SevenNet-l3i5+D3(BJ) (machine-learned potential) run on GaIn6N7 (R3) (remark: without LO-TO splitting) finished: top zone-centre optical mode = 577 1/cm
PBE0 run on ZnInSnN3 (Cc) finished: theoretical bandgap = 1.76 eV
SevenNet-l3i5 (machine-learned potential) run on Ba2Cd2Cu2Te5 (P1), P1 order with 56% unlike pairs finished: energy relative to the ordered C2/m structure = 19.25 meV atom⁻¹
r2SCAN+D4 run on C6H5BrN2 (P-1), at 2 GPa (remark: doubtful) finished: mh* (harmonic average over directions) = 6.684 m_e
LDA (VWN) run on CsNa2As (R3m) finished: mean density of states in a window of roughly ±0.2 eV centred on EF = 0.298 states/eV per atom, average vF = 1.285 10⁵ m/s
MACE-MPA-0 (machine-learned potential) run on CdCs2O4Pb (P2/m) finished: mean atomic volume = 18.7 Å³ per atom
SevenNet-0+D3(BJ) (machine-learned potential) run on brownmillerite Ba2In2O5, -1% uniaxial strain along [010] finished: E(ε) − E(0) = 0.478 meV atom⁻¹, axial stress under uniaxial loading (tensile positive) = -0.877 GPa
SevenNet-l3i5 (machine-learned potential) run on Co6Mn (C2/m) finished: mean atomic volume = 10.8 Å³ per atom
r²SCAN run on BiCl6Ga (R-3), on the lattice of BiAlCl6 finished: VRH shear modulus G = 19.60 GPa, Young's modulus E in the Hill approximation = 49.41 GPa, elastic modulus C11 = 57.28 GPa, elastic modulus C12 = 14.64 GPa, elastic modulus C13 = 26.09 GPa
OFR2 run on Co5Ni (Cmmm) finished: mean density of states in a window of roughly ±0.2 eV centred on EF = 1.051 states/eV per atom, spin polarization near the Fermi level = -73.79 %, maximum site-projected spin moment = 1.713 μ_B
rSCAN run on O4Pb2Ti (I4/mmm), at 12 GPa finished: theoretical lowest direct bandgap = 1.743 eV
PBEsol run on Ba2IKO6 (R-3) finished: mean atomic volume = 16.1 Å³ per atom
rev-vdW-DF2 run on InScSeTe2 (R-3m), R-3m order with 33% unlike pairs (remark: doubtful: the gap is so narrow that the bands may be crossed or inverted) finished: theoretical bandgap = 0.02 eV
PET-MAD-S 1.6+D3(BJ) (machine-learned potential) run on ordered In0.25Al0.75P0.5Sb0.25As0.25 (Cm), +1% biaxial strain in the (100) plane finished: E(ε) − E(0) = 2.089 meV atom⁻¹, mean in-plane stress (negative in compression) = 1.390 GPa
PBEsol+D3(BJ) run on ordered Cs1.5Rb0.5KAs (P3m1) (remark: doubtful: the gap is so narrow that the bands may be crossed or inverted) finished: theoretical lowest direct bandgap = 0.181 eV
PET-MAD-S 1.6 (machine-learned potential) run on Cu6GaLa2 (P-3m1) finished: lowest optical-branch frequency at the BZ center (negative for an imaginary mode) = 54.80 1/cm
SOGGA run on NbS6Sn2 (C2/m), +1.5% uniaxial strain along [001] finished: mean density of states in a window of roughly ±0.2 eV centred on EF = 0.212 states/eV per atom
HSE12s run on Al4Ga2P3Sb3 (P-4m2), -1.2% biaxial strain in the (001) plane finished: theoretical bandgap = 1.08 eV
MACE-MPA-0 (machine-learned potential) run on Cr4GaNiS8 (F-43m) finished: lowest optical-branch frequency at the BZ center (negative for an imaginary mode) = 104.1 1/cm
PET-OMat-S (machine-learned potential) run on Al4Ge2NiY2 (I4/mmm), -1.2% biaxial strain in the (110) plane finished: E(ε) − E(0) = 3.495 meV atom⁻¹, mean in-plane stress (negative in compression) = -2.536 GPa
PET-OMat-S (machine-learned potential) run on Hf3Sn (P63/mmc) finished: ΔEf = -0.23 eV/atom
r²SCAN run on ordered Sn0.125Si0.875C (R3m), +2% biaxial strain in the (0001) plane finished: lattice constant a = 3.202 Å, c-axis length = 61.63 Å, ρ = 3.745 g/cc, mean nearest-neighbour (NN) spacing = 1.899 Å, d_min(C–first shell) = 1.844 Å, maximum first-shell bond length around carbon = 2.058 Å
PBEsol run on NiSiV (Pnma), -1.2% uniaxial strain along [001] finished: mean atomic volume = 11.8 Å³ per atom
r²SCAN run on Cu5In2Sn2 (P-3m1), at 0.5 GPa (remark: doubtful: the average over energy may be far from the value at the Fermi level itself, and can even change the other way) finished: mean density of states in a window of roughly ±0.2 eV centred on EF = 0.286 states/eV per atom